Calculated properties

TASK predicts that N substituting for O in KRhO2 (R-3m) (25% N) has a calculated ε(lowest unoccupied) − ε(highest occupied) of 0.330 eV. DFT-r2SCAN gives the (101) surface of ScZrTe (P4/nmm) (10.9 Å film) a ⟨dNN⟩ of 2.912 Å, a slab thickness between the outermost nuclei of 9.530 Å and a smallest interatomic separation of 2.833 Å.